* zircon-type LuPO4 (I41/amd), (110) surface, 4.8 Å film: r²SCAN E_vac − E_VBM 7.81 eV
* LiCu₃ (I4/mmm), (100) facet, t_film = 3.6 Å: GGA-PBE (remark: doubtful) near-Fermi-level density of states (DOS, window half-width ≈ 0.2 eV) 0.268 states/eV per atom
* ilmenite-type MgGeO₃ (R-3), (0001) facet, t_film = 18.3 Å: rigid-ion Morse (force field) surface energy γ 1.22 J/m²
* Ge₃C (P3m1), (11-20) facet, t_film = 8.9 Å: PBE+D3 calculated electronic band gap 0.25 eV
* LiRhAl2 (Fm-3m), Cd substituting for Al, 1 in 16: GGA-PBEsol lattice parameter a 6.029 Å, avg. dopant–NN distance (8 neighbors) 2.661 Å, volume change per atom 1.369 %
* In₄GaSb₂As₃ (Cm): PET-OMat-S (machine-learned potential) bulk modulus B_0 45 GPa
* Pb3SSeTe (P3m1): HSE calculated widest gap in the density of states around E_F 0.933 eV, calculated energy of the lowest unoccupied state relative to the highest occupied state 0.933 eV
* L10 FePd, (110) facet, t_film = 7.6 Å: GGA-PBEsol near-Fermi-level density of states (DOS, window half-width ≈ 0.2 eV) 0.981 states/eV per atom, degree of spin polarisation around E_F -69.11 %, maximum local spin moment 3.079 μB
* tetragonal PbO, isolated sheet, 2L: r²SCAN E_vac − E_VBM 4.47 eV
* Al2SiO5 (Pnnm), Sn substituting for Al (5-fold site), 1 in 8: TPSS net μ_spin per cell 0.944 μB, maximum local spin moment 0.346 μB
* Al10Sb5PAs4 (P1): r²SCAN (remark: doubtful: it includes the strain energy of another functional's geometry) alloy formation enthalpy from the Imm2 parent compounds Al₅P₃As₂ and Al₅Sb₃As₂ 12.64 meV atom⁻¹
* Hf2TiSe6 (R-3), sheet, 1 layer: PBE+D3(BJ) ΔH_f -1.14 eV/atom